According to r²SCAN, monoclinic TaNbPt2Ga2 in Pm, No. 6 has a heat of formation of -0.71 eV/atom.